| crystal | symmetry | case | method | magnesium-25 quadrupole coupling constant eQV_zz/h [MHz] | ∫(ρ↑ − ρ↓) dV over the atom's Voronoi cell [electrons] |
|---|---|---|---|---|---|
| MgO | Fm-3m | B on Mg's site next to Sc on Mg's site, charge -1, spin 1/2, about Cs symmetry, nucleus: Mg with 6 O at 2.05 to 2.12 Å, 3.31 Å from the atom with the most spin | DD-PBE0 on HSE06 geometries | -0.84 | 0.005 |